DFT results

| Crystal | Space group | System | Functional | Remark | Result |
|---|---|---|---|---|---|
| MnSn2O2Cl2 | C2/m | sheet, 2 layers | vdW-DF-cx | not the ground state | IP 4.77 eV |
| D022 Al3Ta | - | Zn atom occupying a Ta lattice site, 1 in 9 | DFT (r2SCAN) | - | a-axis length 3.859 Å; c lattice constant 8.441 Å; mean dopant-site bond length (CN = 12) 2.825 Å; change in average atomic volume 0.473 % |
| Bi2Sr4Sb | I-42d | Ga atom occupying a Sb lattice site, 1 in 4 | DFT (r2SCAN) | - | DOS near E_F (about ±0.4 eV) 0.266 states/eV per atom |
| Cu10RuCo | Cm | - | DFT (LDA) | - | net magnetic moment μ 0.15 μ_B/atom |
| Ni2Sc2Se7 | Fd-3m | - | DFT (r2SCAN) | - | a-axis length 12.17 Å; crystallographic density D_x 5.596 g/cc; average nearest-neighbor distance 2.464 Å; mean Ni–neighbor distance (6 nearest neighbors) 2.400 Å |
| FeMoV2 | P4/mmm | - | r2SCAN+rVV10 | - | DOS near E_F (about ±0.4 eV) 0.698 states/eV per atom |
| ZnAg4Sr | P3m1 | Y atom occupying a Sr lattice site, 1 in 9 | DFT (PBEsol) | - | substitution energy 0.21 eV |
| RhIrFeV | I-4m2 | Al atom occupying a Fe lattice site, 1 in 8 | PBEsol+DMFT | - | largest long-lived d-shell local moment in the paramagnetic state 1.732 μB; max. instantaneous d moment 2.352 μB |